| Compound | Space group | Theory | Remark | Result |
|---|---|---|---|---|
| KHSO3 | P-1 | DFT (LDA) | - | heat of formation -1.8 eV atom⁻¹ |
| Ni3P2 | P-4m2 | SevenNet-l3i5 (machine-learned potential) | - | atomic volume 12 Å3/atom |
| PtPdLiGa | P4mm | DFT-PBEsol | - | heat of formation -0.6 eV atom⁻¹ |
| CsCN5O2 | Cc | SevenNet-0 (machine-learned potential) | without LO-TO splitting | highest-frequency Γ mode without LO–TO splitting 1408 cm-1 |
| Ag2CdGeS2Se2 | Fmm2 | MACE-MPA-0+D3(BJ) (machine-learned potential) | - | heat of formation -0.3 eV atom⁻¹ |
| Mg2ScAu2Ga2 | R-3m | PET-OMat-S (machine-learned potential) | - | G_H 38.10 GPa; Hill Young's modulus E_H 98.23 GPa; single-crystal elastic constant C11 154.2 GPa; single-crystal elastic constant C12 70.81 GPa; single-crystal elastic constant C13 44.75 GPa; single-crystal elastic constant C33 97.66 GPa |
| ZrAuSn | Pnma | DFT (r2SCAN) | - | heat of formation -0.5 eV atom⁻¹ |
| Y4CSn2 | I4/mmm | DFT-PBEsol | - | lowest ω_opt(Γ) (< 0 if imaginary) 84.09 cm-1 |
| Mg4La4BiP3O2 | Amm2 | DFT (r2SCAN) | - | atomic volume 21 Å3/atom |
| Nb2Fe3Co | P63/mmc | GAM | - | density of states within about 0.4 eV of the Fermi energy 1.190 states/eV per atom; near-E_F spin polarization 2.69 %; largest on-site spin moment 2.613 Bohr magnetons |
| Ti3Ir2Cu2Al | Pmm2 | PET-OMat-S (machine-learned potential) | - | lowest ω_opt(Γ) (< 0 if imaginary) -32.66 cm-1 |
| AuPd4 | I4/mmm | HSE12s | - | density of states within about 0.2 eV of the Fermi energy 0.902 states/eV per atom |